1. Au2LaSi2 (1 0 0) surface (I4/mmm), 6.6 Å thin film: GGA-PBE computed band gap 0.00 eV
2. Cr7W6 (10-11) surface (R-3m), 8.2 Å thin film: GGA-PBE (remark: doubtful) mean distance to the nearest neighbour 2.440 Å, distance between the film's outermost nuclei 7.224 Å, shortest distance between two atoms 2.220 Å
3. Cu4Co (1 0 0) surface (C2/m), 11.0 Å thin film: PET-OMat-S (machine-learned potential) surface energy 1.79 J/m²
4. ZrSc (P3m1), neutral Zr vacancy (V(Zr)) (site 5 of 5), 40-site supercell, μ_Sc at the Sc-rich limit: LDA (remark: doubtful: it includes the strain energy of another functional's geometry) formation energy 2.51 eV
5. GaAs (gallium arsenide) (R-3m), (0001) facet, 6.7 Å thin film: PBE0@PBE computed band gap 2.09 eV; vs experimental value: bulk GaAs (phase not stated): band gap 1.4 eV (direct, absorption edge)
6. Au (Fm-3m), (001) surface, 10.2 Å film: RPBE work function 4.85 eV; vs experimental value: work function 5.47 eV (fcc, single crystal, (001) face)
7. LiBiCl2Br2 (Cmmm), neutral Li vacancy, 24-atom cell, from the pure elements: PBE+D3(BJ) (remark: doubtful) formation energy 4.24 eV
8. YScN2 (P4/mmm): HSE03 computed band gap 0.81 eV
9. TiZr2HfO8 (Pm), neutral Li at an interstitial site (Li(i)), 24-atom supercell: GGA-PBE net spin moment of the cell 1 μB, largest spin moment on one atom 0.679 μB
10. Cu4AgCo2 (C2/m): EAM (force field) bulk modulus 121 GPa
11. WTiCS (P-6m2), neutral S vacancy (V(S)) (next to 6 W), 32-atom supercell: vdW-DF2 density of states within about 0.4 eV of the Fermi level 0.404 states/eV per atom
12. IrO2 (iridium oxide) (Pa-3), substitutional Fe on the Ir site (Fe(Ir)), site fraction 1/8: GGA-PBEsol lattice constant a 4.841 Å, mean distance from the doped site to its 6 nearest neighbours 1.927 Å, change in volume per atom -2.168 %